Relaxed structures from a DFT study of the reaction CH3OH* + O* → CH3O* + OH* on Mo(110) precovered with 10.7 O per nm²

They can include metastable forms and reference structures, such as a clean host or a free molecule. Learned potentials proposed many of the starting structures, and made any amorphous part.

A slab (Mo64O12), relaxed in rev-vdW-DF2 with the first 32 atoms held:
76
Lattice="10.9074 0 0 -3.6358 10.2836 0 0 0 25" pbc="T T F"
Mo 0 0 6
Mo 2.727 0 6
Mo 5.454 0 6
Mo 8.181 0 6
Mo -0.909 2.571 6
Mo 1.818 2.571 6
Mo 4.545 2.571 6
Mo 7.272 2.571 6
Mo -1.818 5.142 6
Mo 0.909 5.142 6
Mo 3.636 5.142 6
Mo 6.363 5.142 6
Mo -2.727 7.713 6
Mo 0 7.713 6
Mo 2.727 7.713 6
Mo 5.454 7.713 6
Mo 0.909 1.285 8.226
Mo 3.636 1.285 8.226
Mo 6.363 1.285 8.226
Mo 9.089 1.285 8.226
Mo 0 3.856 8.226
Mo 2.727 3.856 8.226
Mo 5.454 3.856 8.226
Mo 8.181 3.856 8.226
Mo -0.909 6.427 8.226
Mo 1.818 6.427 8.226
Mo 4.545 6.427 8.226
Mo 7.272 6.427 8.226
Mo -1.818 8.998 8.226
Mo 0.909 8.998 8.226
Mo 3.636 8.998 8.226
Mo 6.363 8.998 8.226
Mo 9.982 2.541 10.431
Mo 9.086 5.115 10.411
Mo 2.695 0.021 10.487
Mo 5.437 0.05 10.469
Mo 8.182 0 10.463
Mo 1.785 2.593 10.528
Mo 4.533 2.636 10.455
Mo 7.26 2.584 10.46
Mo 0.863 5.163 10.463
Mo 3.585 5.216 10.482
Mo 6.352 5.165 10.457
Mo -0.031 7.728 10.462
Mo 5.443 7.746 10.477
Mo 8.186 7.673 10.46
Mo 2.696 7.768 10.483
Mo -3.618 10.272 10.504
Mo -0.213 3.647 12.625
Mo 8.067 3.782 12.643
Mo 7.271 6.319 12.574
Mo 9.046 1.197 12.682
Mo 6.309 1.377 12.727
Mo 3.613 1.646 12.686
Mo 5.322 3.945 12.657
Mo 2.497 4.176 12.747
Mo -0.924 6.147 12.687
Mo 4.476 6.48 12.742
Mo 1.697 6.781 12.704
Mo -1.77 8.731 12.676
Mo 6.383 8.9 12.691
Mo 3.569 9.1 12.741
Mo 0.83 9.364 12.696
Mo 1.067 1.016 12.931
O 2.665 0.017 13.705
O 0.834 5.131 13.681
O -0.079 7.735 13.676
O -0.361 2.024 13.828
O 6.035 7.247 13.844
O 7.772 2.265 13.889
O 5.042 2.39 13.921
O 2.246 2.507 13.863
O 4.04 4.868 13.896
O 3.141 7.461 13.926
O 5.109 9.84 13.9
O 2.249 10.052 13.944
